First-principles data

r2SCAN predicts that TiMnSn4 (P6222) has an average volume per atom of 21.8 Å^3/atom.

r2SCAN+rVV10 predicts that the (100) surface of PbMnF8 (C2/m) has an IE (semilocal DFT) of 9.95 eV and an electron affinity at the semilocal level of 7.63 eV.

HSE06 gives Th3GeSi4 (Amm2) a magnetic moment per atom of 0.00 Bohr magnetons per atom.

r2SCAN gives Ga3VO7 (R3m) a formation energy of -2.20 eV atom⁻¹.